Compound, Case, Method, Remark, out-of-plane polar offset Δz(cation–anion) at cation plane 13 [Å], out-of-plane polar offset Δz(cation–anion) at cation plane 14 [Å], out-of-plane polar offset Δz(cation–anion) at cation plane 15 [Å], out-of-plane polar offset Δz(cation–anion) at cation plane 16 [Å], out-of-plane polar offset Δz(cation–anion) at cation plane 17 [Å]
a shorted capacitor of tetragonal (P4mm) BaTiO3 (001) on SrO-ended SrRuO3(001) and under SrO-ended SrVO3(001), "17 cation planes thick, ending in TiO2, cubic perovskite SrRuO3 and cubic perovskite SrVO3 strained to fit the film, abrupt single-domain model, polarized away from the top interface, planes counted from the interface that the polarization points away from", r2SCAN+rVV10, not checked against measurements, 0.12, 0.10, 0.12, 0.11, 0.08